## CuZnTe2 (P3m1)
PBEsol results
electronic density of states near the Fermi level (within about 0.2 eV): 0.475 states/eV per atom
average Fermi velocity: 4.869 10⁵ m/s

## V3W2Al (P4/mmm), (110) surface, 8.8 Å film
HSE06 results
electronic density of states near the Fermi level (within about 0.2 eV): 0.632 states/eV per atom

## MoCoNi2, (001)-oriented slab, thickness ≈ 8 Å, indexed as {0001} in the underlying hexagonal cell, Ag substituted for the outermost Co
HSE06 results
electronic density of states near the Fermi level (within about 0.2 eV): 0.664 states/eV per atom

## NiCu2Al (#119), (100)-oriented surface, film 9.1 angstroms in thickness
MS-PBEl results
electronic density of states near the Fermi level (within about 0.2 eV): 0.457 states/eV per atom

## LaIr4B4 (#86), (001)-oriented surface, film 4.0 angstroms in thickness
PBEsol results
electronic density of states near the Fermi level (within about 0.2 eV): 0.419 states/eV per atom

## TaTcIrAl (F-43m), (110) surface, 6.5 Å film
r2SCAN+SOC results
electronic density of states near the Fermi level (within about 0.2 eV): 0.688 states/eV per atom

## Ag2Al (#129), (100)-oriented surface, film 4.3 angstroms in thickness
MS-PBEl results
remark: doubtful
electronic density of states near the Fermi level (within about 0.2 eV): 0.327 states/eV per atom

## Ir2CoPt (#99), (110)-oriented surface, film 5.7 angstroms in thickness
r2SCAN results
electronic density of states near the Fermi level (within about 0.2 eV): 1.170 states/eV per atom
spin polarization around the Fermi energy: -3.15 %
largest on-site spin moment: 2.109 μB